## α-GeSe, Gd on Ge's site
DD-RSH-CAM results
remark: a further charge may be stable; this method missed its lab check
highest stable charge q: 1 e
minimum stable charge q_min: 0.00 e

## tetragonal MgSe2Zn (space group P-4m2), Co(Zn), ordered alloy
hybrid DFT (HSE06) results
remark: a charge may not be stable; this method missed its lab check
highest stable charge q: 0.00 e
minimum stable charge q_min: -1 e

## tetragonal Al2AsSb (space group P-4m2), H(i), ordered alloy
hybrid DFT (HSE06) results
remark: a lower state may be missing
highest stable charge q: 1 e
minimum stable charge q_min: -1 e

## cubic Al8As7Sb (space group F-43m), C(As), ordered alloy, 24g, Al×4 at 2.47 Å on average
hybrid DFT (HSE06) results
remark: not checked against measurements
highest stable charge q: 0.00 e
minimum stable charge q_min: -1 e